* amorphous InGaZnO4 (cooled at 3 K/ps), Ga atom (with a share of the trapped electrons; neighbours O at 1.86, 1.92 and 1.99 Å; nearest metal In at 2.73 Å; 1.74 Å from the defect) at an O vacancy holding one H (charge -1; as H on metal; the missing O was bonded to 2 In and 1 Ga; nearest metals Ga at 1.7 Å, In at 1.8 Å, In at 2.2 Å, Ga at 3.3 Å and Zn at 3.5 Å): r2SCAN (remark: such values missed their lab check; a learned potential made the glass; it may ionize in a larger cell; metals trap two of the electrons, and in HSE06 such forms are almost never as stable as charge +1; the sign means little, as η is near 1) NQCC C_Q for Ga-71 21.6 MHz, η (EFG) 0.93